Calculated properties

We ran the study of a defect (r2SCAN, against HSE06's band edges, with one trapped carrier's self-interaction removed) on a F interstitial (F(i)) in Al2SnO5 in Cmcm and found that its defect formation energy E_f (E_F at midgap, most favorable chemical potentials) is 1.48 eV and its energy to form the interstitial from its elemental reservoir at a mid-gap Fermi level is -1.48 eV.